DFT results

[PBEsol] Ga4AlAs5 in Cm, (010) surface, 4.0 Å film (remark: doubtful: it includes the strain energy of another functional's geometry): surface energy = 0.60 J/m^2
[PET-OMAD-S+D3(BJ) (machine-learned potential)] In2Sc2YN5 in Imm2, (010) surface, 4.7 Å slab: surface energy = 1.47 J/m^2
[WC] TiSiO4 in Cmmm, (100) surface, 9.4 Å slab (remark: doubtful: it includes the strain energy of another functional's geometry): surface energy = 0.88 J/m^2
[r2SCAN] VTiGe4 in F222, (110) surface, 4.2 Å slab (remark: doubtful: it includes the strain energy of another functional's geometry): surface energy = 1.00 J/m^2
[PET-OMAD-S (machine-learned potential)] SnCa2Ge in Amm2, (010) surface, 9.3 Å slab: surface energy = 0.80 J/m^2
[PBE] GaInPAs in R3m, (11-20) surface, 4.1 Å slab (remark: doubtful: it includes the strain energy of another functional's geometry): surface energy = 0.38 J/m^2
[MACE-MPA-0 (machine-learned potential)] W2MoGeSi5 in Cm, (010) surface, 9.1 Å film: surface energy = 1.84 J/m^2
[r2SCAN] SnInAu in R-3m, (0001) surface, 7.6 Å slab: surface energy = 0.43 J/m^2